We ran revPBE on Co2GeSi in #4 (remark: doubtful: it includes the strain energy of another functional's geometry) and found that its ΔH_f is -0.31 eV/atom.
When BaCaTi2O6 in #225 (under biaxial strain of +2.4% in the (001) plane, other dimensions fixed) is calculated with DFT (PBEsol), the strain energy is 16.95 meV per atom and the direction-averaged in-plane stress σ_ip (positive for tension) is 9.212 GPa.
When Cu3Au-type Pt3Pb is calculated with DFT (PBEsol), the ρ is 19.55 g/cm^3, the mean nearest-neighbor separation is 2.876 Å, the a is 4.068 Å and the average Pb-site bond length (12 nearest neighbors) is 2.876 Å. When it is measured, a = 4.05 Å (AuCu3 I type (L1_2)).
We ran PET-OMat-S (machine-learned potential) on TaRuIrCo in #47 (uniaxial [100] strain of +1.6%, laterally clamped) and found that its strain energy is 4.101 meV per atom and its uniaxial stress σ (positive in tension) is 5.763 GPa.
When In6WO12 in R-3 (-1% uniaxial strain along [11-20]) is calculated with HSE06@PBE, the theoretical smallest direct gap is 3.663 eV.
When CuFe11O17 in #8 is calculated with PBE+U, the ΔH_f is -1.57 eV/atom.
When AgY2Ge2 in #127 (biaxially strained by +2% in the (100) plane) is calculated with r2SCAN meta-GGA (remark: doubtful: the average over energy may be far from the value at the Fermi level itself, and can even change the other way), the DOS within ~0.2 eV of E_F is 0.462 states/eV per atom.
When NaSbSeTe in #160 is calculated with DFT (PBEsol), the ΔH_f is -0.57 eV/atom.